Computed values

Task: estimate the r²SCAN+U result for KRa2Cr2F11 (I4/mmm).
Answer: electron eff. mass (ab plane) 8.1 m_0 and electron effective mass m_e* along the c direction 3.6 m_0

Q: What does r²SCAN+U give for Li4NiPtO6 (C2)?
A: The n-type DOS effective mass is 2.5 m_0, the N_c at 300 K is 9.7e+19 per cm³, the energy separation to the next conduction band is 0.24 eV, the effective mass (holes) is 3.2 m_0, the density of states effective mass of holes is 3.1 m_0 and the effective DOS N_v (T = 300 K) is 1.4e+20 per cm³.